*CH3CH2I → *C2H5 + *I on (CH3)3CN*-precovered Mo(110), 2.9 (CH3)3CN* nm⁻², slab area 1.75 × 10⁻¹⁴ cm² per cell by harmonic transition-state theory on RPBE//rev-vdW-DF2 (remark: any barrier to entering the layer is left out) => log10(reaction probability per collision from the gas) at 300 °C, site blocking by the layer ignored -13.0